formula, space group, system, theory, volume [Å³ per atom]
Ag₄TiTe₄, "I4̄2m, tetragonal", -3% biaxial strain in the (110) plane, HISS+SOC, 28.8